First-principles data

When an In atom (bonded to 5 O and 1 H; to 6 O without the defect; 2.30 Å from the defect) at an O vacancy holding one H (charge -1; as H on metal; the missing O was bonded to 1 In, 2 Ga and 1 Zn; nearest metals Ga at 1.9 Å, Ga at 2.2 Å, In at 2.3 Å, Ga at 2.9 Å and Zn at 3.0 Å) in amorphous InGaZnO4 of low density (4.75 g/cm³) is calculated with r2SCAN (remark: such values missed their lab check, which had only other elements; a learned potential made the glass; metals trap two of the electrons, and in HSE06 such forms are almost never as stable as charge +1), the C_Q(¹¹⁵In) is -218 MHz and the η (EFG) is 0.81.

When the perovskite compound BaTiO<sub>3</sub> ((001) film clamped to the lattice of SrMoO3, space group Cm, pseudocubic axes a ≤ b) is calculated with PBEsol (remark: not checked against measurements; the cell is polar, so this may be a frozen ferroelectric's response), the ionic polarization P<sub>ion</sub> (nominal charges) is 22.6 μC cm⁻².

When a (110) slab of copper dialuminide (I4/mcm, no. 140) (outer planes as cut: Al/Cu2/Al/Al2 at depths of 0.0/0.8/1.6/2.9 Å, axes: 6.0 × 6.0 × 4.9 Å) is calculated with RPBE//rev-vdW-DF2 (remark: not checked against measurements), the electron work function is 4.2 eV.

When the gas-phase reaction PH2(NEtMe) → PH2 + NEtMe is calculated with PBE0-D3(BJ) (remark: not checked against measurements), the DH_298 (bond dissociation enthalpy) is 263.1 kJ mol⁻¹ and the reaction entropy change at 298 K, 1 bar is 177 J/(mol K).

We ran scalar-relativistic ωB97M-V on the Ni + Se system (two neutral atoms in free space) (lowest electronic state found, relative to the separate atoms) (remark: not checked against measurements) and found that its E<sub>int</sub> at R = 2 Å is -2.615 eV.

We ran transition-state theory on rev-vdW-DF2//r²SCAN+rVV10 on tetrakis(dimethylamido)hafnium adsorbed on a full inhibitor layer of iodoethane (bound by EtI → C2H5* + I*; 2.7 per nm²) on Cu(111) (clean surface) (1.48 nm² cell, gas at 10 Pa) (remark: not checked against measurements; with estimated vibrations) and found that its log10(equilibrium coverage) of the molecularly adsorbed species at 250 °C, as a fraction of sites and with reactions neglected is -10.0.

We ran B2GP-PLYP-D3(BJ)//ωB97X-D3(BJ) on gaseous In(iPr)3 (name: triisopropylindium) (remark: not checked against measurements) and found that its VIE is 7.73 eV, its adiabatic ionisation potential (AIP) is 6.87 eV, its adiabatic electron affinity (AEA) is 0.47 eV and its vertical detachment energy of the anion is 1.09 eV.

When the band of the Ge-Cl stretch of Cl bonded to Ge (one mode per cell) at the reacting site after the step SiH3Cl(g) → SiH3* + Cl* (at neighbouring atoms of two dimers in one row (bare Ge and bare Ge)) on Si (001) (2×1 phase, H-capped elsewhere) (2.4 nm² cell) is calculated with PBEsol (remark: not checked against measurements; the product may have lower forms; rough, from few k-points), the in-plane IR intensity per cell (x + y) is 15 km/mol.